When a near-interface Se vacancy in the amorphous Al$_2$O$_3$/monolayer WSe$_2$ stack (depth 1.5 Å in the WSe$_2$ monolayer from interface 2, 3 W neighbours) is calculated with r²SCAN+rVV10 (remark: one site in one model; shallow levels aren't counted), the stable defect charge at E$_F$ = E$_V$ of 1L-WSe$_2$ is 0.00 e and the lowest-energy charge state when the Fermi level is at the conduction band edge of the WSe$_2$ monolayer is -1 e.